Task: estimate the hybrid DFT (HSE06) result for Mo₄GaTe₄S₄ (space group F4̄3m, #216).
Answer: sizes of the largest moments within atomic spheres (Mo) 0.21 μB